r²SCAN gives the (001) surface of PdSbF6 [Fm-3m] (8.3 Å film) a density of states within about 0.2 eV of the Fermi level of 0.753 states/eV per atom. PBEsol gives tetragonal Nb2HfCN2 [I4mm, tetragonal] a density of states within about 0.2 eV of the Fermi level of 0.308 states/eV per atom. PBEsol predicts that the (001) surface of HfTiN2 [I41/amd] (8.7 Å film) has a density of states within about 0.2 eV of the Fermi level of 0.449 states/eV per atom. HSE06 predicts that the (001) face of tetragonal Ag4CaP2 [P4_2/mnm, tetragonal] (film thickness 10.2 Å) has a density of states within about 0.2 eV of the Fermi level of 0.143 states/eV per atom. HSE12s gives BaPdGeSi2 [I4mm] a density of states within about 0.2 eV of the Fermi level of 0.317 states/eV per atom. r²SCAN gives tetragonal NiLaGe [P4/nmm, tetragonal] a density of states within about 0.2 eV of the Fermi level of 0.759 states/eV per atom. optB88-vdW gives cubic MoNb2Ti [Fm-3m, cubic] a density of states within about 0.2 eV of the Fermi level of 1.481 states/eV per atom and a mean Fermi velocity of 4.468 10⁵ m/s. HSE06 gives the (11-20) surface of HfTa3C2As2 [P3m1] (6.6 Å film) a density of states within about 0.2 eV of the Fermi level of 0.344 states/eV per atom. HSE06 predicts that the (110) face of tetragonal Ni2PdFe2Mn [P4mm, tetragonal] (film thickness 5.5 Å) has a density of states within about 0.2 eV of the Fermi level of 0.228 states/eV per atom, a spin polarisation near the Fermi level of -5.24 % and a largest spin moment on one atom of 4.333 μB. PBEsol gives the (100) face of monoclinic AlAg2 [C2/m, monoclinic] (film thickness 9.9 Å) a density of states within about 0.2 eV of the Fermi level of 0.359 states/eV per atom. HSE06 gives the (101) face of tetragonal Pd5Pt4Ge4 [I4/m, tetragonal] (film thickness 7.4 Å) a density of states within about 0.2 eV of the Fermi level of 0.321 states/eV per atom. PBEsol gives a (110) film of YPd2Sn (about 7 Å thick, with Au for the outermost Pd) a density of states within about 0.2 eV of the Fermi level of 0.441 states/eV per atom.